{"compound": "P-4m2 HgCdTe2(001) [zincblende (100)] on P-3m1 CaMg2Bi2(10-11)", "method": "r2SCAN+rVV10", "separation work [J m⁻²]": 0.490, "shortest distance across the interface [angstrom]": 2.83, "interfacial dipole [eV]": 0.592}
{"compound": "monoclinic SrGeO3(10-1) grown on hexagonal CdSe(11-20), lattice match 2", "method": "r2SCAN+rVV10", "separation work [J m⁻²]": 0.517, "shortest distance across the interface [angstrom]": 2.21, "interfacial dipole [eV]": -0.851}